DFT results

PBEsol run on Ta₅Nb₂ in I4/mmm, (001) plane strained biaxially by -4.5% (remark: doubtful: the average over energy may be far from the value at the Fermi level itself, and can even change the other way) finished: D(E) averaged from about 0.2 eV below to about 0.2 eV above E_F = 1.308 states/eV per atom
PBEsol run on Mg₂InO₄ in I4/mmm finished: D(E) averaged from about 0.2 eV below to about 0.2 eV above E_F = 0.864 states/eV per atom
r2SCAN run on TiMoN₂ in P4/mmm finished: D(E) averaged from about 0.2 eV below to about 0.2 eV above E_F = 0.549 states/eV per atom, average v_F = 5.568 10⁵ m/s
PBEsol run on HfFeAs in P6̄2m (remark: not the ground state) finished: D(E) averaged from about 0.2 eV below to about 0.2 eV above E_F = 0.565 states/eV per atom, spin polarisation of the electronic states near the Fermi level = -25.45 %, G_H = 66.71 GPa, Hill-averaged Young's modulus = 177.1 GPa, single-crystal elastic constant C11 = 216.4 GPa, single-crystal elastic constant C12 = 108.3 GPa
PBEsol run on CoZrNi₂Si₄ in Pmm2 finished: D(E) averaged from about 0.2 eV below to about 0.2 eV above E_F = 0.508 states/eV per atom
PBEsol run on PrFeSi in P4/nmm finished: D(E) averaged from about 0.2 eV below to about 0.2 eV above E_F = 4.309 states/eV per atom
TM run on MgLa2CoC in P4/mmm, at 2 GPa finished: D(E) averaged from about 0.2 eV below to about 0.2 eV above E_F = 0.694 states/eV per atom
HSE06 run on Si in I4/mmm finished: D(E) averaged from about 0.2 eV below to about 0.2 eV above E_F = 0.352 states/eV per atom
r2SCAN run on BAl3SbAs3 in P3m1 finished: D(E) averaged from about 0.2 eV below to about 0.2 eV above E_F = 0.063 states/eV per atom, G_H = 38.81 GPa, Hill-averaged Young's modulus = 99.06 GPa, single-crystal elastic constant C11 = 118.3 GPa, single-crystal elastic constant C12 = 52.20 GPa, single-crystal elastic constant C13 = 35.79 GPa
MS2 run on Mg₂Ta₂Sc in I4/mmm finished: D(E) averaged from about 0.2 eV below to about 0.2 eV above E_F = 0.663 states/eV per atom
MS-B86bl run on γ-Fe, under uniaxial strain of -0.5% in the [110] direction finished: D(E) averaged from about 0.2 eV below to about 0.2 eV above E_F = 0.909 states/eV per atom, average v_F = 4.040 10⁵ m/s, spin polarisation of the electronic states near the Fermi level = -59.59 %, maximum site-projected spin moment = 2.666 μ_B, strain energy = -25.71 meV atom⁻¹, uniaxial stress σ (positive in tension) = 8.423 GPa; vs experiment: unstrained Fe (γ (fcc), Fm-3m): ordered moment 0.7 μB (for Fe, approximate, metastable γ-Fe at low temperature)
PBEsol run on VTa₃C₃Si in R3m, lattice fixed to that of ZrTa₃C₃Si finished: D(E) averaged from about 0.2 eV below to about 0.2 eV above E_F = 0.563 states/eV per atom